DFT results

Q: What does HSE06 on r2SCAN+rVV10 geometries give for zinc blende ZnS (at its own relaxed lattice constants) (remark: not checked against measurements)?
A: The highest filled level relative to the wurtzite phase's (aligned at the anions) is -0.02 eV and the lowest empty level relative to the wurtzite phase's (aligned at the anions) is -0.08 eV.

Q: What does HSE06 on r2SCAN+rVV10 geometries give for layered hexagonal GaN co-doped with 12.5 cat% Mg and 4.17 cat% W, held flat (cell and ions relaxed to zero stress, single Ga40Mg6W2N48 SQS cell) (remark: not checked against measurements)?
A: The highest filled level relative to the wurtzite phase's (aligned at the anions) is 0.31 eV and the lowest empty level relative to the wurtzite phase's (aligned at the anions) is 0.12 eV.

Task: estimate the HSE06 on r2SCAN+rVV10 geometries result for Mn-doped rocksalt ZnO with 25% of the cation sites substituted (cell and ions relaxed to zero stress, single Zn36Mn12O48 SQS cell) (remark: not checked against measurements; an electronic state is unsure).
Answer: highest filled level relative to the wurtzite phase's (aligned at the anions) 0.54 eV and lowest empty level relative to the wurtzite phase's (aligned at the anions) 0.37 eV

Task: estimate the HSE06 on r2SCAN+rVV10 geometries result for layered hexagonal AlN co-doped with 8.33 cat% Zn and 8.33 cat% Sn, held flat (cell and ions relaxed to zero stress, single Al40Zn4Sn4N48 SQS cell) (remark: not checked against measurements).
Answer: highest filled level relative to the wurtzite phase's (aligned at the anions) 0.70 eV and lowest empty level relative to the wurtzite phase's (aligned at the anions) 0.52 eV

Task: estimate the HSE06 on r2SCAN+rVV10 geometries result for rock salt AlN with Mg on 37.5% of the cation sites and W on 12.5% of the cation sites (stress-free, one quasi-random Al24Mg18W6N48 cell) (remark: not checked against measurements).
Answer: highest filled level relative to the wurtzite phase's (aligned at the anions) -0.35 eV and lowest empty level relative to the wurtzite phase's (aligned at the anions) 0.55 eV

Task: estimate the HSE06 on r2SCAN+rVV10 geometries result for B3-type Zn0.67Mg0.33O with Ca at 8.33% cation-site occupancy (cell and ions relaxed to zero stress, single Zn28Mg16Ca4O48 SQS cell) (remark: not checked against measurements).
Answer: highest filled level relative to the wurtzite phase's (aligned at the anions) -0.02 eV and lowest empty level relative to the wurtzite phase's (aligned at the anions) -0.10 eV

Q: What does HSE06 on r2SCAN+rVV10 geometries give for zinc blende ZnO:Se with Se on 2.08% of anion sites (unstrained Zn48O47Se supercell) (remark: not checked against measurements)?
A: The highest filled level relative to the wurtzite phase's (aligned at the anions) is -0.09 eV and the lowest empty level relative to the wurtzite phase's (aligned at the anions) is -0.11 eV.

Task: estimate the HSE06 on r2SCAN+rVV10 geometries result for Cr-doped rocksalt GaN with 4.17% of the cation sites substituted (cell and ions relaxed to zero stress, single Ga46Cr2N48 SQS cell) (remark: not checked against measurements).
Answer: highest filled level relative to the wurtzite phase's (aligned at the anions) -1.19 eV and lowest empty level relative to the wurtzite phase's (aligned at the anions) -1.10 eV

Q: What does HSE06 on r2SCAN+rVV10 geometries give for zb-AlN:Li,Ta with Li on 12.5% and Ta on 12.5% of cation sites (cell and ions relaxed to zero stress, single Al36Li6Ta6N48 SQS cell) (remark: not checked against measurements)?
A: The highest filled level relative to the wurtzite phase's (aligned at the anions) is -0.53 eV and the lowest empty level relative to the wurtzite phase's (aligned at the anions) is 0.22 eV.

Q: What does HSE06 on r2SCAN+rVV10 geometries give for rock salt Al0.75Sc0.25N with Hf on 2.08% of the cation sites and C on 2.08% of the anion sites (stress-free, one quasi-random Al35Sc12HfCN47 cell) (remark: not checked against measurements)?
A: The highest filled level relative to the wurtzite phase's (aligned at the anions) is 0.57 eV and the lowest empty level relative to the wurtzite phase's (aligned at the anions) is -0.82 eV.

Q: What does HSE06 on r2SCAN+rVV10 geometries give for zinc blende ZnO with Se on 8.33% of the anion sites (stress-free, Zn48O44Se4 cell) (remark: not checked against measurements)?
A: The highest filled level relative to the wurtzite phase's (aligned at the anions) is 0.40 eV and the lowest empty level relative to the wurtzite phase's (aligned at the anions) is -0.14 eV.

Task: estimate the HSE06 on r2SCAN+rVV10 geometries result for zinc blende ZnO with Na on 8.33% of the cation sites and Sc on 8.33% of the cation sites (stress-free, one quasi-random Zn40Na4Sc4O48 cell) (remark: not checked against measurements).
Answer: highest filled level relative to the wurtzite phase's (aligned at the anions) 0.06 eV and lowest empty level relative to the wurtzite phase's (aligned at the anions) -0.11 eV

Task: estimate the HSE06 on r2SCAN+rVV10 geometries result for rock salt GaN with Ca on 16.7% of the cation sites and Nb on 8.33% of the cation sites (stress-free, one quasi-random Ga36Ca8Nb4N48 cell) (remark: not checked against measurements).
Answer: highest filled level relative to the wurtzite phase's (aligned at the anions) -0.13 eV and lowest empty level relative to the wurtzite phase's (aligned at the anions) 0.13 eV

Q: What does HSE06 on r2SCAN+rVV10 geometries give for zinc blende AlN with Sr on 8.33% of the cation sites and Ge on 8.33% of the cation sites (stress-free, one quasi-random Al40Sr4Ge4N48 cell) (remark: not checked against measurements)?
A: The highest filled level relative to the wurtzite phase's (aligned at the anions) is 0.18 eV and the lowest empty level relative to the wurtzite phase's (aligned at the anions) is -0.10 eV.

Task: estimate the HSE06 on r2SCAN+rVV10 geometries result for layered hexagonal GaN co-doped with 12.5 cat% Mg and 4.17 cat% Mo, held flat (cell and ions relaxed to zero stress, single Ga40Mg6Mo2N48 SQS cell) (remark: not checked against measurements).
Answer: highest filled level relative to the wurtzite phase's (aligned at the anions) 0.31 eV and lowest empty level relative to the wurtzite phase's (aligned at the anions) 0.19 eV

Task: estimate the HSE06 on r2SCAN+rVV10 geometries result for zb-GaN:Sr,Ti with Sr on 25% and Ti on 25% of cation sites (cell and ions relaxed to zero stress, single Ga24Sr12Ti12N48 SQS cell) (remark: not checked against measurements).
Answer: highest filled level relative to the wurtzite phase's (aligned at the anions) 0.32 eV and lowest empty level relative to the wurtzite phase's (aligned at the anions) -0.45 eV